{"formula": "K2Ag4Te3", "sg": "C2/m", "xc": "r²SCAN+rVV10", "V/N [Å3/atom]": 28.2}
{"formula": "AlPO₄", "sg": "Cc, #9", "xc": "r2SCAN meta-GGA", "E_f [eV per atom]": -2.66, "measured": "AlPO4 (phase not stated): formation enthalpy = -1733.8 kJ/mol (single crystal, 298 K)"}
{"formula": "CoZn₂Si", "sg": "P2₁, #4", "xc": "r2SCAN meta-GGA", "remark": "the magnetic order is undecided", "magnetic moment per atom [μB/atom]": 0.10}
{"formula": "SrMgPF", "sg": "C2/m, #12", "xc": "r2SCAN meta-GGA", "V/N [Å3/atom]": 20.9}
{"formula": "NbFeBe₄", "sg": "F4̄3m, #216", "case": "(3 1 1) surface", "xc": "r2SCAN meta-GGA", "specific surface energy [J m⁻²]": 2.59}
{"formula": "Tl₂TeO₆", "sg": "P2/c, #13", "xc": "HSE06 hybrid DFT", "calculated lowest direct bandgap [eV]": 1.14}
{"formula": "In2AlO4", "sg": "P2/m", "xc": "PET-MAD, harmonic, on a structure that the potential relaxed and DFT didn't", "minimum optical mode frequency at Γ from a machine-learning force field (MLFF, imaginary modes negative) [1/cm]": 18, "MLIP highest zone-center phonon frequency without the non-analytical correction [1/cm]": 840, "MLIP-predicted frequency of the softest cell-doubling mode (negative for an unstable mode) [1/cm]": 8, "frequency of the most unstable phonon mode with a machine-learned interatomic potential (negative, or 0 if all modes are stable) [1/cm]": 0, "MLIP maximum phonon frequency [1/cm]": 890, "average vibrational frequency calculated with a machine-learned force field [1/cm]": 370}
{"formula": "Zr₂Mn₃Ni", "sg": "P6₃/mmc, #194", "xc": "r2SCAN meta-GGA", "magnetic moment per atom [μB/atom]": 1.30}
{"formula": "Zr2PtSb4", "sg": "Pbam", "xc": "r²SCAN+rVV10", "V/N [Å3/atom]": 24.8}
{"formula": "Y2Co2Pd", "sg": "I4/mmm", "xc": "DFT (PBEsol)", "V/N [Å3/atom]": 18.4}
{"formula": "CuCoF3", "sg": "R-3c", "xc": "r²SCAN+U", "V/N [Å3/atom]": 11.5}
{"formula": "BaSr3Pt5", "sg": "Amm2", "xc": "r2SCAN meta-GGA", "E_f [eV per atom]": -0.88}
{"formula": "V₄Si", "sg": "P2₁3, #198", "xc": "r2SCAN meta-GGA", "magnetic moment per atom [μB/atom]": 0.00}
{"formula": "SnGe", "sg": "Pnnm", "case": "(011) surface", "xc": "r2SCAN meta-GGA", "WF [eV]": 4.48}
{"formula": "Cu2Ni3O5", "sg": "C2/m", "xc": "r²SCAN+U", "E_f [eV per atom]": -1.05}
{"formula": "LuTcN₃", "sg": "Pnma, #62", "case": "(1 1 0) surface", "xc": "r2SCAN meta-GGA", "WF [eV]": 5.55}
{"formula": "Cu9Ge", "sg": "R-3", "xc": "r2SCAN meta-GGA", "magnetic moment per atom [μB/atom]": 0.00}
{"formula": "LiMgVO₄", "sg": "Cmcm, #63", "xc": "r²SCAN+rVV10", "shear modulus [GPa]": 62, "elastic modulus [GPa]": 156}
{"formula": "CoSbO₂(PO₄)", "sg": "P2₁/c, #14", "xc": "r²SCAN+U+rVV10", "V/N [Å3/atom]": 11.4}
{"formula": "Fe₉Si", "sg": "P4/mmm, #123", "xc": "r2SCAN meta-GGA", "remark": "the magnetic order is undecided", "maximum local magnetic moment [Bohr magnetons]": 2.82, "saturation magnetic polarisation Js [T]": 2.29, "unsigned degree of spin polarisation at EF [%]": 42, "magnetic energy difference ΔE = E_other − EFM (lowest-energy other order) [meV per magnetic atom]": 0.0}
{"formula": "BaBi", "sg": "P6̄2m, #189", "xc": "r2SCAN meta-GGA", "magnetic moment per atom [μB/atom]": 0.00}
{"formula": "LiBe₄P₃", "sg": "Cm, #8", "xc": "r2SCAN meta-GGA", "E_f [eV per atom]": -0.43}
{"formula": "ThMnAl", "sg": "Imma", "xc": "r2SCAN meta-GGA", "maximum local magnetic moment [Bohr magnetons]": 3.77, "saturation magnetic polarisation Js [T]": 0.00, "unsigned degree of spin polarisation at EF [%]": 0.00, "magnetic energy difference ΔE = E_other − EFM (lowest-energy other order) [meV per magnetic atom]": -73}
{"formula": "In₃Ti₂N₅", "sg": "P3, #143", "xc": "r2SCAN meta-GGA", "theoretical density [g cm⁻³]": 6.40, "signed distance to the hull of all other phases (positive above) [meV/atom]": 92, "cohesive energy of the solid [eV per atom]": 4.81, "Fermi-level density of states [per eV per atom]": 0.20}